Calculated properties

PBEsol at r2SCAN's lattice run on wurtzite AlN [P63mc], B on Al's site next to C on N's site, charge +2, Cs symmetry finished: interatomic distance d_B–N from the defect B, averaged over 2 adjacent N atoms = 1.504 Å, bond length r(C–B) in the defect centre = 1.545 Å